NiAuSn2 [P-3m1]; r2SCAN; bulk elastic modulus: 110 GPa